Calculated properties

compound & method & remark & result & experiment \\
\hline
Zr3Ir on ZnO(10-10) & r2SCAN with HSE06 band edges & this method failed its lab check & electron barrier -0.25 eV; hole barrier 2.75 eV & - \\
Pt$_5$Ga$_3$/Ge(110) interface & r2SCAN with HSE06 band edges & this method failed its lab check & electron barrier 0.69 eV; hole barrier -0.03 eV & - \\
Rh(001) deposited on ZrO$_2$($\bar{1}$11) (baddeleyite type) & r2SCAN+rVV10 with HSE06 band edges & - & electron barrier 2.06 eV & - \\
Pt$_2$Si/4H-SiC(0001) interface & r2SCAN with HSE06 band edges & this method failed its lab check & electron barrier 1.71 eV; hole barrier 1.42 eV & Pt2Si on SiC (α): Schottky barrier for electrons 1.26 eV (n-type, polycrystalline silicide contact) \\
amorphous Ge$_{0.9}$Ga$_{0.1}$O$_{1.95}$ on 4H-SiC & r2SCAN with hybrid band edges & a learned potential made the glass; this method failed a lab check: barrier for electrons & electron barrier -0.122 eV & - \\
monoclinic TiO(001) on rhombohedral InF$_3$(01$\bar{1}$2) & r2SCAN+rVV10 with HSE06 band edges & this method failed a lab check: a barrier's change between two metals on one substrate & electron barrier -0.16 eV; hole barrier 6.60 eV & - \\
TiN(100)–1L-arsenene interface & r2SCAN+rVV10 with HSE06 band edges & this method failed a lab check: a barrier's change between two contacts, against spectra & electron barrier 0.196 eV; hole barrier 1.909 eV & - \\
Pbam Ru5Si3(010) on Pnna BiNbO4(100) & r2SCAN+rVV10 with HSE06 band edges & this method failed a lab check: a barrier's change between two metals on one substrate & electron barrier 0.93 eV; hole barrier 3.22 eV & - \\
tetragonal MnIr(110) on hexagonal Mg$_3$BN$_3$(10$\bar{1}$0) & r2SCAN+rVV10 with HSE06 band edges & this method failed a lab check: a barrier's change between two metals on one substrate & electron barrier 1.09 eV; hole barrier 1.49 eV & - \\
Pt$_3$Sn(111) deposited on Mg-terminated cubic perovskite-type KMgF$_3$(001) & r2SCAN+rVV10 with HSE06 band edges & - & electron barrier 4.99 eV & - \\
Fm-3m TiN(100) on I41/a ZrGeO4(001) & r2SCAN+rVV10 with HSE06 band edges & this method failed a lab check: a barrier's change between two metals on one substrate & electron barrier 0.84 eV; hole barrier 4.98 eV & - \\
Ir(001) deposited on bixbyite-type Sc$_2$O$_3$(110) & r2SCAN+rVV10 with HSE06 band edges & - & electron barrier 2.74 eV & - \\